Hg (Im-3m, no. 229) by r2SCAN meta-GGA → mean Bader charge (Hg) 0.00 e
titanium vanadium germanide (Ti<sub>8</sub>VGe<sub>2</sub>) (C2/m, no. 12) by r2SCAN meta-GGA → mean Bader charge (Ti) 0.60 e, mean Bader charge (V) -0.87 e, mean Bader charge (Ge) -1.96 e
scandium rhodium phosphide (ScRhP) (Pnma, no. 62) by r2SCAN meta-GGA → mean Bader charge (Sc) 1.60 e, mean Bader charge (Rh) -0.64 e, mean Bader charge (P) -0.96 e
lanthanum gallium silicide (La<sub>2</sub>Ga<sub>2</sub>Si) (C2/m, no. 12) by r2SCAN meta-GGA → mean Bader charge (La) 1.33 e, mean Bader charge (Ga) -0.83 e, mean Bader charge (Si) -1.01 e
C<sub>10</sub>H<sub>12</sub>Br<sub>2</sub>CuN<sub>4</sub>O<sub>2</sub> (P-1, no. 2) by r2SCAN+rVV10 → mean Bader charge (Cu) 0.96 e, mean Bader charge (C) 0.66 e, mean Bader charge (O) -1.15 e, mean Bader charge (N) -1.30 e, mean Bader charge (H) 0.09 e, mean Bader charge (Br) -0.57 e
hexagonal La2O2S (P-3m1) by r2SCAN meta-GGA → mean Bader charge (La) 2.06 e, mean Bader charge (O) -1.37 e, mean Bader charge (S) -1.37 e
Sr-Mg-Ga compound SrMg<sub>2</sub>Ga (Cmcm, no. 63) by r2SCAN meta-GGA → mean Bader charge (Sr) 1.26 e, mean Bader charge (Mg) 0.85 e, mean Bader charge (Ga) -2.95 e
(NH<sub>4</sub>)<sub>2</sub>Co(H<sub>2</sub>P<sub>2</sub>O<sub>7</sub>)<sub>2</sub>·2H<sub>2</sub>O (P-1, no. 2) by r2SCAN+U+rVV10 → mean Bader charge (N) -1.18 e, mean Bader charge (H) 0.58 e, mean Bader charge (Co) 1.50 e, mean Bader charge (P) 3.87 e, mean Bader charge (O) -1.50 e
Zr-Zn-Ga compound Zr<sub>4</sub>ZnGa<sub>3</sub> (Pmm2, no. 25) by r2SCAN meta-GGA → mean Bader charge (Zr) 1.36 e, mean Bader charge (Zn) -1.29 e, mean Bader charge (Ga) -1.39 e
Ti-Pd-Cu compound TiPd<sub>5</sub>Cu<sub>2</sub> (Pbam, no. 55) by r2SCAN meta-GGA → mean Bader charge (Ti) 1.58 e, mean Bader charge (Pd) -0.38 e, mean Bader charge (Cu) 0.15 e
zirconium nickel copper silicide (Zr<sub>2</sub>NiCu<sub>3</sub>Si<sub>4</sub>) (P-4m2, no. 115) by r2SCAN meta-GGA → mean Bader charge (Zr) 1.59 e, mean Bader charge (Ni) -0.56 e, mean Bader charge (Cu) -0.30 e, mean Bader charge (Si) -0.43 e
rubidium vanadium sulfide (Rb<sub>2</sub>VS<sub>3</sub>) (Cmcm, no. 63) by r2SCAN+rVV10 → mean Bader charge (Rb) 0.82 e, mean Bader charge (V) 1.59 e, mean Bader charge (S) -1.08 e